First-principles data

The reaction O-H* + SiH2Cl2 → O-SiH2Cl* + HCl (first ligand exchange) on chlorinated α-Al2O3(0001) bearing 5.1 nm⁻² terminal Cl and 5.1 nm⁻² bridging OH (lateral cell size 1.37 nm²) was studied in r2SCAN+rVV10, where its ZPE(TS) − ZPE(adsorbed reactants) equals -0.02 eV, its ZPE correction to the TS energy (relative to separated reactants) equals 0.01 eV, its ZPE(adsorbed pre-reaction complex) − ZPE(separated reactants) equals 0.02 eV and its reaction zero-point energy change ΔZPE (infinitely separated reactants to infinitely separated products) equals -0.10 eV.
Within r2SCAN+rVV10, the reaction Si2H6(g) → SiH3* + SiH3* (dissociative adsorption; SiH3 goes to the Ga atom and SiH3 to the As atom) at two bonded surface atoms (bare Ga and bare As) on (2×2) reconstruction of clean GaAs(111)A (lateral cell area of 1.66 nm²) is found to have a difference in zero-point energy between the transition state and the adsorbed state of -0.04 eV, a ZPE correction to the transition state energy, referenced to the separated reactants of -0.02 eV, a ZPE shift of the initial-state adsorption energy (before reaction) of 0.03 eV and a zero-point vibrational contribution to the energy of reaction, with the separated reactants as the zero of energy and the product as the final state of 0.04 eV.
The reaction SiH3CH3(g) + H* → SiH2CH3* + H2(g) (exchange with a surface group; the two bonds swap partners) at a surface Ge atom on H-covered Ge(001)-2×1 (2.56 nm² cell) was studied in r2SCAN+rVV10, where its difference in zero-point energy between the transition state and the adsorbed state equals -0.06 eV, its ZPE correction to the transition state energy, referenced to the separated reactants equals -0.03 eV, its ZPE shift of the initial-state adsorption energy (before reaction) equals 0.03 eV and its change in the reaction energy on including ZPE, for separated reactants going to separated products equals -0.11 eV.
Within r2SCAN+rVV10, the reaction O-W(NtBu)2(NMe2)* + H2 → O-WH(NtBu)2* + HNMe2 (co-reactant's ligand exchange; following O-H* + W(NtBu)2(NMe2)2 → O-W(NtBu)2(NMe2)* + HNMe2; the grafted W is bonded to one O of the surface) on α-cristobalite SiO2(101) slab with 4.9 single Si–OH groups per square nanometer of surface (lateral cell size 1.63 nm²) is found to have a ZPE(TS) − ZPE(adsorbed reactants) of 0.07 eV, a ZPE correction to the TS energy (relative to separated reactants) of 0.12 eV, a ZPE(adsorbed pre-reaction complex) − ZPE(separated reactants) of 0.06 eV and a reaction zero-point energy change ΔZPE (infinitely separated reactants to infinitely separated products) of 0.21 eV.
Within r2SCAN+rVV10, the reaction BH2* → BH* + H* (decomposition of an adsorbed fragment; the group's H moves to a surface Si atom that is bonded to its site) at the two atoms of one dimer (Si-BH2 and bare Si) on otherwise H-covered 3C-SiC(001)-2×1 (1.52 nm² cell) (remark: other bonds change too; the surface rearranged as it relaxed) is found to have a zero-point correction to the activation barrier of -0.05 eV and a zero-point correction to ΔE_rxn of -0.02 eV.
The reaction CH3* + H* → CH4(g) (recombinative desorption) at two bonded surface atoms (Ga-CH3 and N-H) on otherwise clean GaN(10-10) with one Sc atom in the nearest like top site that isn't bonded to the site (lateral cell area of 1.32 nm²) was studied in r2SCAN+rVV10, where its zero-point correction to the activation barrier equals -0.15 eV and its zero-point energy correction to the reaction energy to the separated products equals -0.07 eV.
Within r2SCAN+rVV10, the etch step *InF3 + HF(g) → *InF3-F + H (on 1 O) (HF splitting its H-F bond) on fluorinated bixbyite In2O3(111) at 10.1 F/nm² (at a site with one In that starts bonded to O at 2.09, O at 2.17, O at 2.29, F at 2.11, F at 2.16 and F at 2.24 Å, 1.78 nm² cell) (remark: the surface has many forms, and lower ones may exist) is found to have a change in zero-point energy from the adsorbed reactant to the transition state of 0.00 eV, a zero-point energy correction to the TS energy with respect to the isolated reactants of 0.05 eV and a zero-point energy term in the adsorption energy of the pre-reaction complex of 0.05 eV.
Within r2SCAN+rVV10, the etch step *OH + *OH → *O + H2O(g) (H2O forming from OH and a neighbouring OH; once the site has reacted with 2 HBr) on bare (10-10)-oriented wurtzite ZnO surface (1.34 nm² slab model) (remark: the initial surface may have a lower form) is found to have a zero-point correction to the activation barrier of -0.14 eV and a zero-point correction to the reaction energy to the separated products of -0.12 eV.
The reaction N-H* + SnMe(NMe2)3 → N-SnMe(NMe2)2* + HNMe2 (first ligand exchange) on β-Si3N4(0001) with 6.0 NH2 and 6.0 NH per nm² (1.50 nm² cell) was studied in r2SCAN+rVV10, where its ZPE(TS) − ZPE(adsorbed reactants) equals -0.09 eV, its ZPE correction to the TS energy (relative to separated reactants) equals -0.06 eV, its ZPE(adsorbed pre-reaction complex) − ZPE(separated reactants) equals 0.02 eV and its reaction zero-point energy change ΔZPE (infinitely separated reactants to infinitely separated products) equals 0.00 eV.
Within r2SCAN+rVV10, the reaction CH3* + H* → CH4(g) (recombinative desorption) at an adatom and the nearest rest atom (N-CH3 and In-H) on otherwise H-covered InN(0001)-2×2 with N adatoms (1.30 nm² cell) is found to have a zero-point correction to the activation barrier of -0.11 eV.
The reaction AlMe2* → AlMe* + Me* (further dissociation; following AlMe3 → AlMe2* + Me*; the grafted Al is bonded to three Pt of the surface) on clean (111) surface of Pt (lateral cell area of 1.07 nm²) was studied in r2SCAN+rVV10 (remark: a ligand had already left the adsorbed group, unlike in the equation; its electronic state is in doubt; the starting fragment isn't quite the equation's; the starting surface has a lower form), where its ΔE_ZPE for the forward barrier, measured from the beginning of the path equals -0.02 eV.
The reaction NH3(g) + CH3* → NH2* + CH4(g) (exchange with a surface group; the molecule's H atom bonds to the surface group's C atom, and the rest of the molecule stays on the surface) at a surface Ga atom on otherwise clean GaN(10-10) with one Al atom in the nearest like top site that isn't bonded to the site (next to an H-covered N atom, in-plane cell area 1.32 nm²) was studied in r2SCAN+rVV10, where its difference in zero-point energy between the transition state and the adsorbed state equals -0.16 eV, its ZPE correction to the transition state energy, referenced to the separated reactants equals -0.02 eV, its ZPE shift of the initial-state adsorption energy (before reaction) equals 0.13 eV and its change in the reaction energy on including ZPE, for separated reactants going to separated products equals 0.04 eV.